Calculated properties

GFN1-xTB (tight binding) run on Al3InP3Sb [Cm] finished: volume = 23 Å³/atom